{"formula": "rocksalt titanium carbide", "case": "Cd_Ti, on 1 of 16 sublattice sites", "xc": "HSE06 hybrid DFT", "substitution energy [eV]": 8.32}
{"formula": "InGa5Al2N8", "sg": "P-4m2", "case": "Si_N (next to 1 Al and 3 Ga), on 1 of 16 sublattice sites", "xc": "r2SCAN+rVV10", "substitution energy [eV]": 5.78}
{"formula": "NbPt9Zn2", "sg": "P4/mmm", "case": "Al_Zn, on 1 of 4 sublattice sites", "xc": "N12", "substitution energy [eV]": -1.32}
{"formula": "CdZn2Te3", "sg": "C2221", "case": "Hg substituting for Zn (site 2 of 2), 1 in 8", "xc": "r2SCAN meta-GGA", "substitution energy [eV]": 0.75}
{"formula": "Ba3Au4Al4", "sg": "I-42m", "case": "Eu_Ba, on 1 of 9 sublattice sites", "xc": "r2SCAN meta-GGA", "remark": "doubtful: it includes the strain energy of another functional's geometry", "substitution energy [eV]": -0.21}
{"formula": "Y2CoNiB2N2", "sg": "P-4m2", "case": "Zn_Co, on 1 of 4 sublattice sites", "xc": "r2SCAN+rVV10", "substitution energy [eV]": 1.01}
{"formula": "TiNiAg", "sg": "I4mm", "case": "Au_Ni, on 1 of 9 sublattice sites", "xc": "r2SCAN meta-GGA", "substitution energy [eV]": 0.02}
{"formula": "Nb3Si2", "sg": "P4/mbm", "case": "Na_Si, on 1 of 12 sublattice sites", "xc": "r2SCAN meta-GGA", "substitution energy [eV]": 4.49}
{"formula": "CrRuIr6", "sg": "P4/mmm", "case": "Ag_Ir (site 1 of 2), on 1 of 24 sublattice sites", "xc": "GGA-PBEsol", "substitution energy [eV]": 1.80}
{"formula": "Pb8S3Se3Te2", "sg": "Pm", "case": "Sn substituting for Pb (site 1 of 8), 1 in 16", "xc": "TM", "remark": "doubtful: it includes the strain energy of another functional's geometry", "substitution energy [eV]": 0.36}
{"formula": "SrCuBi", "sg": "P63/mmc", "case": "Cd substituting for Cu, 1 in 8", "xc": "HSE06 hybrid DFT", "substitution energy [eV]": 0.80}
{"formula": "Ag3AuSe2", "sg": "I4_132", "case": "Mg_Au, on 1 of 4 sublattice sites", "xc": "TPSS", "remark": "doubtful: it includes the strain energy of another functional's geometry", "substitution energy [eV]": -0.79}
{"formula": "ScBi2SbTe6", "sg": "Pm", "case": "As_Te (site 1 of 6), on 1 of 24 sublattice sites", "xc": "rVV10", "remark": "doubtful", "substitution energy [eV]": 0.97}
{"formula": "In7GaSe5S3", "case": "Sn_In (site 1 of 7) in a sheet, on 1 of 14 sublattice sites", "xc": "PET-OMat-S+D3(BJ) (machine-learned potential)", "substitution energy [eV]": 0.62}
{"formula": "ZrPtSi", "sg": "Pnma", "case": "As_Si, on 1 of 8 sublattice sites", "xc": "r2SCAN meta-GGA", "substitution energy [eV]": 0.57}
{"formula": "IrGa4Al", "sg": "I4/mcm", "case": "Sn substituting for Ga, 1 in 16", "xc": "SevenNet-l3i5 (machine-learned potential)", "substitution energy [eV]": 0.42}
{"formula": "Mg3ZnO4", "sg": "C2/c", "case": "Na_Mg (site 2 of 2), on 1 of 12 sublattice sites", "xc": "GGA-PBEsol", "substitution energy [eV]": 4.07}
{"formula": "Ca6TaO8", "sg": "I4/mmm", "case": "F substituting for O (6-fold site), 1 in 16", "xc": "GGA-PBEsol", "substitution energy [eV]": 1.50}
{"formula": "tellurium trioxide", "sg": "P6_322", "case": "vanadium substitutional on tellurium, on 1 of 12 sublattice sites", "xc": "HSE06 hybrid DFT", "remark": "doubtful: it includes the strain energy of another functional's geometry", "substitution energy [eV]": -2.30}
{"formula": "Sr2FeAuO6", "sg": "R-3", "case": "Ca substituting for Sr, 1 in 6", "xc": "HSE06 hybrid DFT", "remark": "not the ground state; doubtful: it includes the strain energy of another functional's geometry", "substitution energy [eV]": 0.06}
{"formula": "Ag3Al5", "sg": "P-4m2", "case": "Pd substituting for Ag (next to 4 Ag and 8 Al), 1 in 12", "xc": "r2SCAN+SOC", "substitution energy [eV]": -1.53}
{"formula": "hafnium triselenide", "sg": "P2_1/m", "case": "Co_Se (site 1 of 3), on 1 of 24 sublattice sites", "xc": "PET-OMat-S (machine-learned potential)", "remark": "doubtful: it includes the strain energy of another functional's geometry", "substitution energy [eV]": 1.48}
{"formula": "Mg3MnO4", "sg": "Cmmm", "case": "Fe_Mn, on 1 of 8 sublattice sites", "xc": "N12", "remark": "doubtful: it includes the strain energy of another functional's geometry", "substitution energy [eV]": 0.85}
{"formula": "BaSr3Ti4O12", "sg": "P4/mmm", "case": "Ca_Sr (site 1 of 2), on 1 of 6 sublattice sites", "xc": "HSE06 hybrid DFT", "substitution energy [eV]": 0.33}
{"formula": "1T-niobium disulfide", "sg": "P-3m1", "case": "Cu_Nb, on 1 of 9 sublattice sites", "xc": "r2SCAN meta-GGA", "remark": "doubtful: it includes the strain energy of another functional's geometry", "substitution energy [eV]": 3.27}
{"formula": "Zr2SnSiTe2", "sg": "P-4m2", "case": "Hf_Zr, on 1 of 8 sublattice sites", "xc": "SCAN", "remark": "doubtful: it includes the strain energy of another functional's geometry", "substitution energy [eV]": 0.56}
{"formula": "Cd3AsI3", "sg": "Pm", "case": "Zn_Cd (site 3 of 3), on 1 of 12 sublattice sites", "xc": "r2SCAN+SOC", "remark": "doubtful: it includes the strain energy of another functional's geometry", "substitution energy [eV]": -0.03}
{"formula": "Ti3SnO8", "sg": "P2", "case": "Cl substituting for O (site 2 of 4), 1 in 32", "xc": "GGA-PBEsol", "substitution energy [eV]": 3.27}
{"formula": "ScSiSe3", "case": "Tl_Si in a sheet, on 1 of 8 sublattice sites", "xc": "GGA-PBEsol", "substitution energy [eV]": 2.12}
{"formula": "tetragonal spinel ZnV2O4", "case": "Cd_Zn, on 1 of 4 sublattice sites", "xc": "GGA-PBEsol", "remark": "not the ground state", "substitution energy [eV]": 1.12}
{"formula": "WRh3", "sg": "P6_3/mmc", "case": "Pd_W, on 1 of 6 sublattice sites", "xc": "HSE06 hybrid DFT", "substitution energy [eV]": 1.81}
{"formula": "Al2BAs3", "sg": "I-4m2, #119", "case": "Zn substitutional on B, substitution level 1/5", "xc": "r2SCAN meta-GGA", "substitution energy [eV]": -1.44}